Y2GeP (No. 63) / DFT (r2SCAN) (remark: metallic, and in good metals electrons carry most of the heat) / ratio of bulk modulus to shear modulus: 1.50 / longitudinal acoustic velocity: 5.65 km s⁻¹ / transverse acoustic velocity: 3.36 km s⁻¹ / average speed of sound: 3.72 km s⁻¹ / Debye temperature: 389 K / glass limit of κ_lat: 0.85 W m⁻¹ K⁻¹
V4Mo3Pt (No. 123) / DFT (r2SCAN) / volume-normalised absorption cross-section of a small spherical particle in water over 400–700 nm: 9.3 μm²/μm³ / volume-normalised absorption cross-section of a small spherical particle in water over 700–1350 nm: 2.9 μm²/μm³
YHf2Fe9 (No. 166) / DFT (r2SCAN) / Fermi-level density of states: 0.45 per eV per atom
BaGd2Sc2O7 (No. 136) / DFT (r2SCAN) / separation of the two highest valence bands in the VBM spin channel: 0.00 eV
Li2SnGeSe4 (No. 8) / r2SCAN+rVV10 / Bader partial charge averaged over Li sites: 0.89 e / Bader partial charge averaged over Sn sites: 0.95 e / Bader partial charge averaged over Ge sites: 1.04 e / Bader partial charge averaged over Se sites: -0.94 e
Y4Ni2Ga5 (No. 10) / DFT (r2SCAN) / average Bader volume of Y: 16.0 Å³ / average Bader volume of Ni: 18.9 Å³ / average Bader volume of Ga: 24.1 Å³
Au6GaGe2 (C2/m) / DFT (r2SCAN) / ε_2 at 0.5 eV excluding the intraband (Drude) term: 98 / ε_2 at 0.75 eV excluding the intraband (Drude) term: 68 / ε_2 at 1 eV excluding the intraband (Drude) term: 54 / ε_2 at 1.25 eV excluding the intraband (Drude) term: 40 / ε_2 at 1.5 eV excluding the intraband (Drude) term: 33 / ε_2 at 2 eV excluding the intraband (Drude) term: 17
BiAuTe2 (No. 166) / r2SCAN+rVV10 / average electron effective mass: 0.22 m_e
CsGdZnTe3 (No. 63) / r2SCAN+rVV10 / ratio of bulk modulus to shear modulus: 1.59 / longitudinal acoustic velocity: 2.69 km s⁻¹ / transverse acoustic velocity: 1.57 km s⁻¹ / average speed of sound: 1.74 km s⁻¹ / Debye temperature: 157 K / glass limit of κ_lat: 0.30 W m⁻¹ K⁻¹
LaHfB4 (P6/mmm) / DFT (r2SCAN) / volume-normalised absorption cross-section of a small spherical particle in water over 400–700 nm: 14 μm²/μm³ / volume-normalised absorption cross-section of a small spherical particle in water over 700–1350 nm: 6.8 μm²/μm³
V3Mo3Al2 (No. 155) / DFT (r2SCAN) / worst-axis ρ_0λ: 21.9 ×10⁻¹⁶ Ω m² / charge-current spin polarization P_j: -39 %
CsScP2SeS6 (No. 5) / r2SCAN+rVV10 / V/N: 26.4 Å³/atom
Ba4SiSb4 (No. 137) / r2SCAN+rVV10 / hole effective mass in the ab plane: 0.51 m_e / hole effective mass along the c axis: 2.4 m_e
Hf2VSi2 (No. 127) / DFT (r2SCAN) / worst-axis ρ_0λ: 36.3 ×10⁻¹⁶ Ω m²
TlNdTe2 (No. 166) / r2SCAN+rVV10 shifted to the HSE06 gap / refractive index in the long-wavelength limit: 2.99 / ε_∞: 8.96 / n(589 nm): 3.53 / long-wavelength Δn: 0.018 / Δn(589 nm): 0.016 / direct absorption edge (α = 1 μm⁻¹): 2.20 eV
HfZr3C2S2 (No. 156) / DFT (r2SCAN) / worst-axis ρ_0λ: 50.5 ×10⁻¹⁶ Ω m²